Computed values

When the (10-10) surface of HfCrP (space group P-62m) (11.4 Å film) is calculated with PBEsol, the mean nearest-neighbour distance is 2.455 Å, the film thickness t from the outermost nuclear positions is 10.07 Å and the shortest nearest-neighbor distance is 2.327 Å.